{"formula": "calcium carbonate (CaCO3)", "sg": "P-1, No. 2", "xc": "r2SCAN", "depth of the self-trapped hole's level [eV]": 2.45, "hole self-trapping energy [eV]": 1.09}
{"formula": "layered perovskite distrontium titanate", "xc": "r2SCAN", "depth of the self-trapped hole's level [eV]": 1.65, "hole self-trapping energy [eV]": 0.532}
{"formula": "As3H2NaO9", "sg": "P-1, No. 2", "xc": "r²SCAN+rVV10", "depth of the self-trapped hole's level [eV]": 2.87, "hole self-trapping energy [eV]": 1.384}
{"formula": "Zn(IO3)2·2H2O", "sg": "P-1", "xc": "r²SCAN+rVV10", "depth of the self-trapped hole's level [eV]": 2.02, "hole self-trapping energy [eV]": 0.529}
{"formula": "Mg2GeO4", "sg": "Fd-3m", "xc": "r2SCAN", "depth of the self-trapped hole's level [eV]": 1.87, "hole self-trapping energy [eV]": 0.64}
{"formula": "Ca2PbO4", "sg": "Pbam", "xc": "r²SCAN+rVV10", "depth of the self-trapped hole's level [eV]": 0.64, "hole self-trapping energy [eV]": 0.19}
{"formula": "Al9Mg3NO15", "sg": "Pm, No. 6", "xc": "r2SCAN", "depth of the self-trapped hole's level [eV]": 2.43, "hole self-trapping energy [eV]": 1.091}
{"formula": "dipotassium sulfite (K2SO3)", "sg": "P-3m1, No. 164", "xc": "r2SCAN", "depth of the self-trapped hole's level [eV]": 2.82, "hole self-trapping energy [eV]": 1.26}
{"formula": "NaH8BC4O4", "sg": "C2/c, No. 15", "xc": "r²SCAN+rVV10", "depth of the self-trapped hole's level [eV]": 1.40, "hole self-trapping energy [eV]": 0.30}
{"formula": "copper(I) tetracyanoborate (CuBC4N4)", "sg": "P-43m, No. 215", "xc": "r²SCAN+rVV10", "depth of the self-trapped hole's level [eV]": 0.85, "hole self-trapping energy [eV]": 0.309}
{"formula": "Li3TlCl6", "sg": "R3", "xc": "r2SCAN", "depth of the self-trapped hole's level [eV]": 2.77, "hole self-trapping energy [eV]": 0.942}
{"formula": "beta-lithium orthoarsenate", "xc": "r2SCAN", "depth of the self-trapped hole's level [eV]": 2.45, "hole self-trapping energy [eV]": 0.88}
{"formula": "O11SrZr5", "sg": "P2_1/c, No. 14", "xc": "r2SCAN", "depth of the self-trapped hole's level [eV]": 2.51, "hole self-trapping energy [eV]": 1.032}
{"formula": "Li3Mg2SbO6", "sg": "C2/m", "xc": "r²SCAN+rVV10", "depth of the self-trapped hole's level [eV]": 2.36, "hole self-trapping energy [eV]": 0.84}
{"formula": "sodium cyanate (NaOCN)", "sg": "R3m, No. 160", "xc": "r2SCAN", "depth of the self-trapped hole's level [eV]": 2.23, "hole self-trapping energy [eV]": 0.682}
{"formula": "tetragonal yttrium digermanate", "xc": "r2SCAN", "depth of the self-trapped hole's level [eV]": 2.17, "hole self-trapping energy [eV]": 0.912}